Simulation summary

compound; symmetry; case; functional; remark; result
Si; -; Ag at a substitutional site, total magnetization (μB): 1 for q = 0, 2 for q = -1; DFT-HSE06; "the spin is unsure; such energies were too low in their lab check"; "classical (Franck-Condon) emission energy for radiative electron capture at charge 0 0.36 eV; vertical photoionization energy for electron emission from charge state -1 0.56 eV; E_em^vert (h⁺ capture, initial q = -1) 0.58 eV; vertical optical ionization energy, hole to the valence band, initial charge state 0 0.78 eV"
cubic In2O3; -; vanadium-for-In substitution, on In bonded to 6 O at 2.19 Å on average, magnetization 0 μB per cell at charge +2 and 1 μB per cell at charge +1; HISS; "the host also self-traps holes; such values missed their lab check"; "E_em^vert (h⁺ capture, initial q = +1) 0.41 eV; vertical optical ionization energy, hole to the valence band, initial charge state +2 2.93 eV"
monoclinic HfO2; P21/c; interstitial N, net spin 1 μB at charge 0 and 0 μB at charge -1; DFT-HSE06; "the host also self-traps holes; such energies were too low in their lab check"; "E_em^vert (h⁺ capture, initial q = -1) 1.03 eV; vertical optical ionization energy, hole to the valence band, initial charge state 0 4.35 eV"
AlN; -; N vacancy, total magnetization (μB): 0 for q = +3, 1 for q = +2; HISS; such values missed their lab check; "classical (Franck-Condon) emission energy for radiative electron capture at charge +3 3.97 eV; vertical photoionization energy for electron emission from charge state +2 6.51 eV; E_em^vert (h⁺ capture, initial q = +2) 0.11 eV; vertical optical ionization energy, hole to the valence band, initial charge state +3 2.64 eV"
Ge; -; Sb–vacancy pair (E center) (Sb_Ge–V_Ge), total magnetization (μB): 2 for q = -1, 1 for q = -2; DD-r2SCAN; "the spin is unsure; depends on the cell's size; such values missed their lab check"; "classical (Franck-Condon) emission energy for radiative electron capture at charge -1 0.30 eV; vertical photoionization energy for electron emission from charge state -2 0.40 eV; E_em^vert (h⁺ capture, initial q = -2) 0.31 eV; vertical optical ionization energy, hole to the valence band, initial charge state -1 0.40 eV"
wurtzite GaN; P63mc; vacancy of Ga next to a vacancy of N, net spin 2 μB at charge +2 and 1 μB at charge +1; DFT-r2SCAN; such energies were too low in their lab check; "classical (Franck-Condon) emission energy for radiative electron capture at charge +2 1.65 eV; vertical optical ionization energy, hole to the valence band, initial charge state +2 0.72 eV"
CuAu-I ordered InGaAs2; P-4m2; vacancy of In, net spin 1 μB at charge 0 and 2 μB at charge -1; HISS; such values missed their lab check; "classical (Franck-Condon) emission energy for radiative electron capture at charge 0 0.38 eV; vertical optical ionization energy, hole to the valence band, initial charge state 0 0.56 eV"
β-Ga2O3; C2/m; C on O's site, on the O site with 3 Ga neighbours at a mean 1.87 Å, net spin 1 μB at charge +1 and 0 μB at charge 0; HISS; "one charge is never the lowest (negative U); the host also self-traps holes; such values missed their lab check"; "E_em^vert (h⁺ capture, initial q = 0) 1.11 eV; vertical optical ionization energy, hole to the valence band, initial charge state +1 4.24 eV"
alpha-quartz SiO2; -; Pt at an interstitial site, total magnetization (μB): 1 for q = +1, 0 for q = 0; DD-r2SCAN; such values missed their lab check; "classical (Franck-Condon) emission energy for radiative electron capture at charge +1 3.36 eV; vertical photoionization energy for electron emission from charge state 0 6.95 eV; E_em^vert (h⁺ capture, initial q = 0) 3.63 eV; vertical optical ionization energy, hole to the valence band, initial charge state +1 7.22 eV"
GaAs; -; Mn-for-Ga substitution, total magnetization (μB): 4 for q = 0, 5 for q = -1; DFT-HSE06; "depends on the cell's size; such energies were too low in their lab check"; "classical (Franck-Condon) emission energy for radiative electron capture at charge 0 1.18 eV; vertical photoionization energy for electron emission from charge state -1 1.26 eV; E_em^vert (h⁺ capture, initial q = -1) 0.09 eV; vertical optical ionization energy, hole to the valence band, initial charge state 0 0.17 eV"
β-Si3N4; -; Au-for-Si substitution, total magnetic moment 0 μB for q = -1 and 1 μB for q = -2, metastable configuration at q = -1; DD-r2SCAN; "a lower electronic state was found; such values missed their lab check"; "classical (Franck-Condon) emission energy for radiative electron capture at charge -1 3.73 eV; vertical photoionization energy for electron emission from charge state -2 5.11 eV; E_em^vert (h⁺ capture, initial q = -2) 1.84 eV; vertical optical ionization energy, hole to the valence band, initial charge state -1 3.22 eV"
4H-SiC; P63mc; O at an interstitial site, total magnetic moment 1 μB for q = -1 and 0 μB for q = -2, metastable configuration at q = -1; DFT-HSE06; "one charge is never the lowest (negative U); such energies were too low in their lab check"; "classical (Franck-Condon) emission energy for radiative electron capture at charge -1 1.25 eV; vertical photoionization energy for electron emission from charge state -2 2.75 eV; E_em^vert (h⁺ capture, initial q = -2) 0.39 eV; vertical optical ionization energy, hole to the valence band, initial charge state -1 1.89 eV"
zinc-blende InP; F-43m; Ga on P's site, net spin 3 μB at charge +1 and 2 μB at charge 0; DFT-r2SCAN; "the same atoms are lower as another defect; the spin is unsure; such energies were too low in their lab check"; "classical (Franck-Condon) emission energy for radiative electron capture at charge +1 0.55 eV; vertical photoionization energy for electron emission from charge state 0 1.02 eV; vertical optical ionization energy, hole to the valence band, initial charge state +1 0.48 eV"
monoclinic ZrO2; P21/c; Si-for-Zr substitution, total magnetic moment 1 μB for q = +1 and 0 μB for q = 0, metastable configuration at q = +1; HISS; such values missed their lab check; classical (Franck-Condon) emission energy for radiative electron capture at charge +1 3.33 eV
cubic diamond (C); -; Ni at a substitutional site, total magnetization (μB): 0 for q = +2, 1 for q = +1; HISS; such values missed their lab check; "classical (Franck-Condon) emission energy for radiative electron capture at charge +2 5.43 eV; vertical photoionization energy for electron emission from charge state +1 5.97 eV; vertical optical ionization energy, hole to the valence band, initial charge state +2 0.59 eV"
InGaZnO4; P2/m; Li–vacancy defect pair (Li_Zn–V_In), ordered cation arrangement, at the In site with 6 O nearest neighbours, mean distance 2.19 Å, net magnetization 2 μB in charge state -2 and 1 μB in charge state -3; DD-r2SCAN; "one charge is never the lowest (negative U); the pair isn't bound at some charges; such values missed their lab check"; "classical (Franck-Condon) emission energy for radiative electron capture at charge -2 0.65 eV; vertical photoionization energy for electron emission from charge state -3 3.13 eV; E_em^vert (h⁺ capture, initial q = -3) 0.96 eV; vertical optical ionization energy, hole to the valence band, initial charge state -2 3.43 eV"